First-principles data

Crystal	Space group	System	Functional	Remark	Result
HfSnSSe3	P3m1	As substituting for S, 1 in 4	DFT (LDA)	doubtful: the moment doesn't fit the electron count, so bands are partly filled on this k-mesh	calculated gap between filled and empty levels 0.000 eV
Y2Sc2AlPN4	Imm2	neutral Sc vacancy (6-fold site), 30-atom cell	LAK	-	calculated gap between filled and empty levels 0.000 eV
SnZrS2Se2	P3m1	Nb substituting for Sn, 1 in 4	DFT-HSE06	-	calculated gap between filled and empty levels 0.000 eV
Bi3 Sb1 Se1 Te5	P1, No. 1	-	PBE+D3(BJ)	-	calculated gap between filled and empty levels 0.117 eV
ordered In<sub>0.875</sub>Ga<sub>0.125</sub>N	P3m1, No. 156	neutral indium vacancy (VIn) (site 1 of 7), supercell of 48 atoms	DFT-PBEsol	-	calculated gap between filled and empty levels 0.000 eV
GeHfO4	P63mc	As substituting for O (site 1 of 2), 1 in 24	DFT-HSE06	-	calculated gap between filled and empty levels 2.452 eV; net spin moment of the cell 1 μB; largest spin moment on one atom 0.393 μB
2H-WSSe	-	sulfur-site chlorine (ClS), 1 in every 8 substituted	DFT-HSE06	-	calculated gap between filled and empty levels 0.000 eV; largest spin moment on one atom 0.309 μB
ordered In<sub>0.5</sub>Al<sub>0.5</sub>Sb	P-4m2, No. 115	antimony-site sulfur (SSb), 1 in every 16 substituted	DFT-PBEsol	-	calculated gap between filled and empty levels 0.000 eV